Task: estimate the r2SCAN meta-GGA result for RbSbSiO5 [Immm].
Answer: net magnetic moment 0.00 μB/atom

Q: What does DFT (PBE) give for ThIrAs [I4_1md]?
A: The net magnetic moment is 0.00 μB/atom.